formula  symmetry  case  theory  result
Ca5Mg  P-6m2, #187  -  r2SCAN+D3(BJ)-ATM  mean density of states in a window of roughly ±0.2 eV centred on EF 1.127 states/eV per atom
Al3PO7  R3m, #160  neutral vacant O site (VO) (4-fold site), 33-atom supercell  r2SCAN meta-GGA  theoretical widest band gap in the vicinity of the Fermi level 5.002 eV; theoretical energy of the lowest unoccupied state relative to the highest occupied state 5.002 eV